Simulation summary

crystal; symmetry; case; theory; remark; highest zone-center phonon [cm⁻¹]
monoclinic LiSeO2F; P21/m, #11; -; SevenNet-0 (machine-learned potential); "doubtful: it relaxed to a cell whose proportions differ from the given one's by over 8%; without LO-TO splitting"; 819
tetragonal ScAsS4; I-4, #82; -; HISS+SOC; without LO-TO splitting; 440
orthorhombic KMn2H7; Cmmm, #65; -; DFT-PBEsol; without LO-TO splitting; 1568
monoclinic Y6CAs2S3; C2/m, #12; -; MACE-MPA-0 (machine-learned potential); without LO-TO splitting; 395
monoclinic C22F14 (perfluoropentacene); C2/m, #12; -; PET-OMAD-S+D3(BJ) (machine-learned potential); without LO-TO splitting; 2240
Sr2CoPd3Al4; P-4m2; -; PET-OMat-S (machine-learned potential); without LO-TO splitting; 331
TaPtSi; P-62m; -; DFT-PBEsol; without LO-TO splitting; 422
AlAsO4; Cmcm; -; SevenNet-l3i5 (machine-learned potential); without LO-TO splitting; 891
Sc2FeAl4Si2; I4/mmm; -; DFT-PBEsol; without LO-TO splitting; 404
tetragonal TiMo5Al2; P-4m2, #115; -; SevenNet-l3i5 (machine-learned potential); without LO-TO splitting; 352
trigonal ordered Ba1.5Ca0.5SnO4; P-3m1, #164; -; DFT-PBEsol; "doubtful: two programs disagree under PBEsol; without LO-TO splitting"; 744
orthorhombic Cu2GeS2Te; Imm2, #44; -; WC; without LO-TO splitting; 363
triclinic Ag2CdBr2I2; P1, #1; -; GFN1-xTB (tight binding); without LO-TO splitting; 168
C6H9FO4; P212121; at 4 GPa; PET-MAD-S 1.6+D3(BJ) (machine-learned potential); without LO-TO splitting; 3342
rhombohedral CaNiBr6; R-3, #148; -; DFT-PBEsol; without LO-TO splitting; 270
Zr2FeNi9; P4/mmm; -; EAM (force field); without LO-TO splitting; 317